Computed values

| Compound | Symmetry | Method | Result |
|---|---|---|---|
| K2Hf3OF12 | R-3m, #166 | r2SCAN meta-GGA | electron density of states mass 27 m_e; effective density of conduction states at 300 K 3.4e+21 per cm³; distance to the next conduction band 0.00 eV; hole mass 47 m_e; hole density of states mass 23 m_e; effective density of valence states at 300 K 2.8e+21 per cm³ |
| NaRhUS3 | Cmcm | r2SCAN meta-GGA | formation energy -1.3 eV per atom |
| Sr2OBr2 | Ibam, #72 | r2SCAN+rVV10 shifted to the HSE06 gap | refractive index at 589 nm (along a) 1.82; refractive index at 589 nm (along b) 1.84; refractive index at 589 nm (along c) 1.83 |
| Er2Mo2C3 | C2/m, #12 | r2SCAN meta-GGA | wavelength (dip in reflectance) 400 nm; reflectance (dip in reflectance) 34 % |
| Cu8As2P | Immm, #71 | r2SCAN meta-GGA | interband ε2 (3 eV) 12; interband ε2 (5 eV) 7.8 |
| Sr2Ag2Ga | C2/m, #12 | r2SCAN meta-GGA | unscreened plasma energy of free electrons 3.03 eV; least unscreened plasma energy over polarisations 2.18 eV; lowest plasmon 8.22 eV; plasmonic quality −ε1/ε2 at 633 nm 0.48; sunlight absorbed by an opaque piece 37 %; daylight through a 10 nm film 36 % |
| Nb2IrSi2 | C2/m, #12 | r2SCAN meta-GGA | interband ε2 (0.5 eV) 53; interband ε2 (0.75 eV) 45; interband ε2 (1 eV) 37; interband ε2 (1.25 eV) 34; interband ε2 (1.5 eV) 26; interband ε2 (2 eV) 26 |
| VSb(SeO3)4 | P21/c | r2SCAN shifted to the HSE06 gap | refractive index at 589 nm (at 28° from a) 1.87; refractive index at 589 nm (along b) 1.89; refractive index at 589 nm (at 27° from c) 1.89 |
| CaMn6AlGe5 | Cm, #8 | r2SCAN meta-GGA | quadrupole coupling size (Al) 7.05 MHz; highest NQR line (Al) 2.10 MHz |
| Zr3IrPtAuZn3 | P-6, #174 | r2SCAN meta-GGA | resistivity times mean free path along worst axis 31.0 ×10⁻¹⁶ Ω m² |
| RhIrBr6 | C2, #5 | r2SCAN+SOC | valence spin splitting 65 meV; valence spin splitting coefficient α 0.35 eV Å; conduction spin splitting 24 meV |
| AgCuCo2F8 | Cmmm, #65 | r2SCAN+U | states at the Fermi level per eV per atom of its element (Ag 4d) 1.04; states at the Fermi level per eV per atom of its element (Cu 3d) 1.44; states at the Fermi level per eV per atom of its element (Co 3d) 0.080; states at the Fermi level per eV per atom of its element (F 2p) 0.15 |
| LaMg2SnGe | I4mm, #107 | r2SCAN meta-GGA | field gradient Vzz (La) 4.08 ×10²¹ V/m²; field gradient's asymmetry (La) 0.00; quadrupole coupling size (La) 20.3 MHz; highest NQR line (La) 4.36 MHz; field gradient Vzz (Mg) 0.15 ×10²¹ V/m²; field gradient's asymmetry (Mg) 0.24 |
| Ni2Co3Te3O16 | Cm, #8 | r2SCAN+U | calculated band gap 0.4 eV |
| CePdBi | F-43m, #216 | r2SCAN+rVV10 | distance to the next valence band of its spin 0.00 eV |
| Zr2CrNi9 | P4/mmm, #123 | r2SCAN meta-GGA | mean Bader basin volume (Zr) 11.9 Å³; mean Bader basin volume (Cr) 10.1 Å³; mean Bader basin volume (Ni) 12.6 Å³ |
| C8H8Br2CoN2S2 | C2/c, #15 | r2SCAN+rVV10 shifted to the HSE06 gap | refractive index at 589 nm (at 25° from c) 1.77; refractive index at 589 nm (along b) 2.01; refractive index at 589 nm (at 38° from a) 2.30 |
| Y6GaSe5 | C2/m | r2SCAN meta-GGA | absorption of a small sphere in water (400 to 700 nm) 23 μm²/μm³; absorption of a small sphere in water (700 to 1350 nm) 16 μm²/μm³ |
| SrYAgTe3 | Cmcm, #63 | r2SCAN+rVV10 | electron effective mass 0.64 electron masses |
| CsCu2IBrCl | P21/m | r2SCAN+rVV10 | field gradient Vzz (Br) -13.8 ×10²¹ V/m²; field gradient's asymmetry (Br) 0.35; quadrupole coupling size (Br) 103 MHz; highest NQR line (Br) 52.7 MHz; field gradient Vzz (Cl) 8.42 ×10²¹ V/m²; field gradient's asymmetry (Cl) 0.86 |
| RaInP | Pnma, #62 | r2SCAN+rVV10 | interband ε2 (3 eV) 12; interband ε2 (5 eV) 6.3 |
| LuMo6Se8 Chevrel phase | - | r2SCAN meta-GGA | plasma frequency 1.27 eV; rms Fermi velocity 1.58 ×10⁵ m/s; resistivity times mean free path 51.3 ×10⁻¹⁶ Ω m²; lowest plasma frequency 0.87 eV; highest plasma frequency 1.82 eV; resistivity times mean free path along best axis 25.2 ×10⁻¹⁶ Ω m² |
| La6PTe5 | C2/m, #12 | r2SCAN+rVV10 | bulk modulus 61 GPa |
| Y4Mg3Ir2 | P2/m | r2SCAN meta-GGA | resistivity times mean free path along worst axis 20.9 ×10⁻¹⁶ Ω m² |